Calculated properties

r2SCAN meta-GGA gives oxygen vacancy with 2 incorporated hydrogen atoms near the interface of amorphous La2O3 on amorphous SiO2 (1.6 Å into the amorphous SiO2 from interface 1) (remark: one site in one model; the defect moves or rebonds away from this site; the passivant doesn't stay bonded at the defect; its depth differs with its charge; not checked against measurements) a binding energy (positive if bound) relative to 2 free H atoms (charge +2 before and after) of 4.60 eV.

HSE06 hybrid DFT gives V_Ga–2H near the a-HfO2/a-InGa3Zn2O8 interface (3.0 Å into the amorphous InGa3Zn2O8 from interface 1) (remark: one site in one model; the defect moves or rebonds away from this site; includes a wider rearrangement of the stack; a lower state of another sort isn't counted; the passivant doesn't stay bonded at the defect; an unsure charge correction; not checked against measurements) a binding energy (positive if bound) relative to 2 free H atoms (Fermi level at the VBM of amorphous InGa3Zn2O8) of 9.71 eV.